Computed values

* Si-terminated bare CoSi2(111) surface (outermost trilayer Si-Co-Si), surface Co atom (bonded to 7 Si, and to I of the adsorbate; 0.5 Å below the adsorbate-free surface's top heavy atom) beside reacted HI (split into I (on Co and Si) and H (on Co)), coverage 0.91 per nm²: r²SCAN ΔSCF on r²SCAN+rVV10 geometries (remark: its lab check passed, but had no case like this; its calibration, in a metal, may not carry over; other products may be lower) Co 2p3/2 BE (vs. E_F, one-point calibration to experiment) 778.26 eV
* Co(0001) (clean surface), surface Co atom (bonded to 9 Co, and to Cl of the adsorbate; 0.1 Å above the adsorbate-free surface's top heavy atom; one of 3 alike) beside reacted SiHCl3 (split into Cl2Si (on Co), H (on Co) and Cl (on Co)), coverage 1.19 per nm²: RPBE ΔSCF on r²SCAN+rVV10 geometries (remark: its lab check passed, but had no case like this; its calibration, in a metal, may not carry over; other products may be lower; about the mean of a spin-split line) Co 2p3/2 BE (vs. E_F, one-point calibration to experiment) 778.08 eV